Calculated properties

formula & space group & system & theory & (0001) out-of-plane strain [%] \\
\hline
Al₂PSb & P3m1 & -3% biaxial strain in the (0001) plane & PBEsol & 1.557 \\